Calculated properties

Calculations on InAs (F-43m) with Sc on 3.12% of the In sites (5.6×10²⁰ cm⁻³) (periodic array of neutral dopants, at the undoped r2SCAN+rVV10 lattice, no spin-orbit coupling) with TASK on r2SCAN geometries (remark: not checked against measurements) yield an average energy of the resonant Sc d level in the conduction band (VBM = 0) of 2.47 eV, a minimum energy E_min of the Sc d-derived band in the CB (vs. VBM) of 2.19 eV, an energy above the valence band edge of the top of the Sc d level in the conduction band of 3.06 eV, a Sc d-level occupancy (level in the CB) of 0.0 % and a Sc character of the Sc d level in the conduction band of 47 %.